Computed values

orthorhombic Nb8Sn (space group Fmmm, orthorhombic) | PBEsol | lowest zone-center optical phonon frequency (negative if imaginary): 81.40 cm⁻¹
hexagonal ZnO (space group P6_3mc, hexagonal), +0.5% equibiaxial strain in (11-20) | PET-MAD-S 1.6 (machine-learned potential) | lowest zone-center optical phonon frequency (negative if imaginary): 30.04 cm⁻¹
Cd3HgSTe3 (space group P3m1), -0.5% uniaxial strain along [11-20] | Stillinger-Weber (force field) | lowest zone-center optical phonon frequency (negative if imaginary): 33.80 cm⁻¹
blue gold (AuIn2), +0.75% strain applied along the [110] axis | r²SCAN | lowest zone-center optical phonon frequency (negative if imaginary): 112.8 cm⁻¹
tetragonal CuGa3P2S2 (space group P-4m2, tetragonal) | PET-OMat-S (machine-learned potential) | lowest zone-center optical phonon frequency (negative if imaginary): 74.13 cm⁻¹ | direction-averaged lattice contribution to the thermal conductivity at 300 K: 13.05 W/mK | 300 K lattice thermal conductivity (LTC) transverse to the c axis: 14.66 W/mK | lattice thermal conductivity in the c direction at 300 K: 9.819 W/mK | directionally averaged lattice thermal conductivity at 300 K without isotope scattering: 13.24 W/mK
AgSc2AsSe2 (space group I-4m2) | r²SCAN | lowest zone-center optical phonon frequency (negative if imaginary): 28.64 cm⁻¹ | average high-frequency dielectric constant: 6.863 | n_avg (long-wavelength limit, mean over directions): 2.620
rhombohedral CuSiAsSe (space group R3m, rhombohedral), at the lattice parameters of CuSiAsS | PBEsol | lowest zone-center optical phonon frequency (negative if imaginary): 45.05 cm⁻¹
tetragonal Ti2Ni (space group I4/mmm, tetragonal), -1.2% equibiaxial strain in (001) | r²SCAN | lowest zone-center optical phonon frequency (negative if imaginary): 178.9 cm⁻¹
rhombohedral In5P2As3 (space group R3m, rhombohedral) | PBEsol | lowest zone-center optical phonon frequency (negative if imaginary): 31.97 cm⁻¹ | direction-averaged lattice contribution to the thermal conductivity at 300 K: 23.08 W/mK | 300 K lattice thermal conductivity (LTC) transverse to the c axis: 23.54 W/mK | lattice thermal conductivity in the c direction at 300 K: 22.16 W/mK | directionally averaged lattice thermal conductivity at 300 K without isotope scattering: 23.13 W/mK
monoclinic SiAs | rVV10 | lowest zone-center optical phonon frequency (negative if imaginary): 66.42 cm⁻¹
Mg3Hg2ZnS6 (space group P3m1), on the lattice of Cd3Hg2ZnS6 | HSE06 | lowest zone-center optical phonon frequency (negative if imaginary): 26.93 cm⁻¹
rhombohedral ScZnAsO (space group R-3m, rhombohedral) | PBEsol | lowest zone-center optical phonon frequency (negative if imaginary): 78.15 cm⁻¹